Task: estimate the r²SCAN+rVV10 result for TaW$_{4}$Mo$_{4}$ intermetallic in I4/mmm, No. 139.
Answer: volume 15.9 Å³/atom

Task: estimate the HSE06+BSE result for Li$_{2}$ZnBr$_{2}$I$_{2}$ in P1, No. 1 (+2% uniaxial strain along [010]).
Answer: binding energy of the lowest direct exciton 0.667 eV, energy of the lowest bright exciton 3.877 eV and refractive index at 589 nm with excitons 2.051

Q: What does DFT-PBEsol give for Zr$_{8}$MnNi intermetallic in C2/m, No. 12?
A: The volume is 19.6 Å³/atom.

Q: What does r²SCAN+D3(BJ) give for V2ReS6 in Cm (+0.75% uniaxial strain along [010])?
A: The density of states within about 0.2 eV of the Fermi level is 0.406 states/eV per atom, the energy relative to the unstrained cell is 0.576 meV/atom and the uniaxial stress, positive in tension is 1.501 GPa.

Task: estimate the WC result for AgCu intermetallic in P4/mmm, No. 123.
Answer: volume 14.2 Å³/atom

Task: estimate the PET-MAD-S 1.6+D3(BJ) (machine-learned potential) result for HfZr$_{2}$S$_{3}$Se$_{3}$ in R3, No. 146 (-0.5% uniaxial strain along [11-20]).
Answer: volume 23.8 Å³/atom

Task: estimate the DFT-r2SCAN result for SnC$_{9}$Si$_{2}$ in P-4m2, No. 115 (+3.6% uniaxial strain along [110]).
Answer: density of states within about 0.4 eV of the Fermi level 0.029 states/eV per atom, energy relative to the unstrained cell 14.05 meV/atom and uniaxial stress, positive in tension 14.90 GPa

Task: estimate the DFT-r2SCAN result for Ta$_{3}$MoN$_{2}$ (tantalum molybdenum nitride) in P3m1, No. 156.
Answer: volume 13.1 Å³/atom

Task: estimate the rVV10 result for TiSn$_{2}$NbS$_{8}$ (titanium tin niobium sulfide) in P3m1, No. 156.
Answer: density of states within about 0.4 eV of the Fermi level 0.309 states/eV per atom, shear modulus (Hill average) 23.85 GPa, Young's modulus (Hill average) 59.78 GPa, elastic constant C11 130.7 GPa, elastic constant C12 32.87 GPa and elastic constant C13 14.31 GPa

Q: What does DFT-r2SCAN give for Ga$_{3}$AlPSb$_{3}$ in Pmm2, No. 25?
A: The energy of formation is -0.29 eV/atom.

Task: estimate the DFT-r2SCAN result for BaBi$_{2}$Se$_{6}$ (barium bismuth selenide) in P-31m, No. 162.
Answer: volume 33.2 Å³/atom

Task: estimate the MS-B86bl result for RbKHgSb (rubidium potassium mercury antimonide) in P-3m1, No. 164.
Answer: energy of formation -0.28 eV/atom

Task: estimate the DFT-HSE06 result for Y$_{3}$VO$_{6}$ (yttrium vanadium oxide) in R3, No. 146 (remark: doubtful: the run may have ended in a false, metastable or unconverged electronic or spin state).
Answer: theoretical band gap 0.00 eV

Q: What does WC give for MgCd$_{3}$SSe$_{3}$ in P3m1, No. 156?
A: The theoretical smallest direct gap is 0.926 eV.

Task: estimate the DFT-r2SCAN result for Cd3HgSe4 in Pmm2.
Answer: mean electron mass 0.06 m_e

Q: What does HLE17 give for rhombohedral S in R-3 (at 1 GPa)?
A: The theoretical band gap is 2.65 eV.
In the lab, S (Fddd) at ambient pressure shows a band gap of 2.65 eV (298 K).

Q: What does DFT (LDA) give for TiSe in Pnma?
A: The density of states within about 0.2 eV of the Fermi level is 0.590 states/eV per atom.

Q: What does r²SCAN+rVV10 give for Mo2TiWTe8 in Imm2 (uniaxial strain ∥ [010]: -2.4%)?
A: The volume is 25.6 Å³/atom.

Task: estimate the DFT-r2SCAN result for Al$_{5}$NAs$_{2}$P$_{2}$ in R3m, No. 160.
Answer: mean electron mass 0.20 m_e

Task: estimate the DFT-HSE06 result for Li$_{2}$BaSiO$_{4}$ in I-42m, No. 121 (remark: doubtful).
Answer: hole mass (harmonic mean over directions) 1.180 m_e

Q: What does DFT-HSE06 give for MgHg$_{4}$S$_{2}$Se$_{3}$ in R3m, No. 160 (-1.5% biaxial strain in the (0001) plane)?
A: The theoretical band gap is 0.34 eV.

Q: What does PBEsol+D3(BJ) give for Si$_{2}$C$_{3}$ in C2/m, No. 12?
A: The hole mass (harmonic mean over directions) is 0.423 m_e.

Task: estimate the PET-OMat-S+D3(BJ) (machine-learned potential) result for C$_{13}$H$_{10}$N$_{4}$S$_{5}$ in C2, No. 5 (at 1 GPa) (remark: without LO-TO splitting).
Answer: top optical phonon 3182 cm-1

Q: What does r²SCAN+D3(BJ) give for AlSI in P2$_{1}$/m, No. 11?
A: The theoretical band gap is 1.86 eV.